At the PBE level, the (100) surface of MnVO4 in Cmmm (12.7 Å film) shows an average nearest-neighbor distance of 1.841 angstrom, a separation of the film's two opposite outermost atomic planes of 12.25 angstrom and a closest atom–atom distance of 1.734 angstrom.
According to PBE, the (11-20) surface of hcp Ru in P63/mmc (8.2 Å film) has an average nearest-neighbor distance of 2.609 angstrom, a separation of the film's two opposite outermost atomic planes of 6.612 angstrom and a closest atom–atom distance of 2.602 angstrom.
At the PBEsol level, a (0001) film of Bi (about 8 Å thick, with Sn for the outermost Bi) shows an average nearest-neighbor distance of 2.959 angstrom, a thickness d from the bottommost to the topmost atom of 5.268 angstrom and a nearest-neighbor distance between a substituted site and the rest of the film of 2.959 angstrom.
At the PBE level, the (11-20) surface of NbMoN2 in P63/mmc (7.3 Å film) shows an average nearest-neighbor distance of 2.107 angstrom, a separation of the film's two opposite outermost atomic planes of 5.751 angstrom and a closest atom–atom distance of 2.061 angstrom.
According to PBEsol, an InGa2Sb2Bi(11-20) slab in P3m1 (8.9 Å thick layer) has an average nearest-neighbor distance of 2.689 angstrom, a separation of the film's two opposite outermost atomic planes of 7.630 angstrom and a closest atom–atom distance of 2.637 angstrom.
At the r2SCAN level, the (10-10) surface of wurtzite ZnSe in P63mc (7.0 Å film) shows an average nearest-neighbor distance of 2.376 angstrom, a separation of the film's two opposite outermost atomic planes of 5.048 angstrom and a closest atom–atom distance of 2.333 angstrom.
According to PBEsol, a rutile GeO2(100) slab (11.1 Å thick layer) has an average nearest-neighbor distance of 1.860 angstrom, a separation of the film's two opposite outermost atomic planes of 10.81 angstrom and a closest atom–atom distance of 1.823 angstrom.
According to PBE, a HgSr(110) slab in Pm-3m (5.7 Å thick layer) has an average nearest-neighbor distance of 3.320 angstrom, a separation of the film's two opposite outermost atomic planes of 2.880 angstrom and a closest atom–atom distance of 3.320 angstrom.
At the PBEsol level, the (11-20) surface of CoFe in R-3m (8.7 Å film) shows an average nearest-neighbor distance of 2.405 angstrom, a separation of the film's two opposite outermost atomic planes of 7.515 angstrom and a closest atom–atom distance of 2.331 angstrom.
At the PBEsol level, an Al2NiRu(110) slab in P4/mmm (10.5 Å thick layer) shows an average nearest-neighbor distance of 2.492 angstrom, a separation of the film's two opposite outermost atomic planes of 8.450 angstrom and a closest atom–atom distance of 2.421 angstrom.
According to PBE, an Al2GaP3(010) slab in Imm2 (5.8 Å thick layer) has an average nearest-neighbor distance of 2.356 angstrom, a separation of the film's two opposite outermost atomic planes of 4.300 angstrom and a closest atom–atom distance of 2.336 angstrom.
At the PBE level, an AuNi(10-10) slab in R-3m (6.5 Å thick layer) shows an average nearest-neighbor distance of 2.558 angstrom, a separation of the film's two opposite outermost atomic planes of 5.418 angstrom and a closest atom–atom distance of 2.424 angstrom.
At the PBEsol level, the (001) surface of HfOS in P213 (8.5 Å film) shows an average nearest-neighbor distance of 2.146 angstrom and a separation of the film's two opposite outermost atomic planes of 7.008 angstrom.
At the r2SCAN level, a PtCoSi2(010) slab in Pmc2_1 (11.8 Å thick layer) shows an average nearest-neighbor distance of 2.274 angstrom, a separation of the film's two opposite outermost atomic planes of 10.54 angstrom and a closest atom–atom distance of 2.238 angstrom.
According to PBEsol, the (010) surface of GaAlAs2 in Pmc21 (13.8 Å film) has an average nearest-neighbor distance of 2.438 angstrom, a separation of the film's two opposite outermost atomic planes of 12.11 angstrom and a closest atom–atom distance of 2.375 angstrom.
According to PBEsol, the (11-20) surface of TiP-type ZrAs in P63/mmc (5.7 Å film) has an average nearest-neighbor distance of 2.589 angstrom, a separation of the film's two opposite outermost atomic planes of 4.216 angstrom and a closest atom–atom distance of 2.535 angstrom.